[r²SCAN+rVV10] ordered WS0.5Se1.5, nanosheet (remark: doubtful): EA = 3.57 eV